[GGA-PBEsol] BaFeRhP2 (I-4m2): C33 = 127.4 GPa, C44 = 46.31 GPa, Poisson's ratio νH in the Hill approximation = 0.251, aggregate compressional wave velocity VP = 5.246 km/s, transverse wave speed cT in a polycrystalline solid = 3.025 km/s, Debye temperature from elastic wave velocities = 379.5 K
[PBEsol+DMFT] monoclinic Co2P2O7 (cobalt pyrophosphate) (P2_1/c), (0 1 0) facet, 14.5 Å film (remark: not the ground state): max. long-lived d moment (PM state) = 2.947 μ_B, max. instantaneous d moment = 2.958 μ_B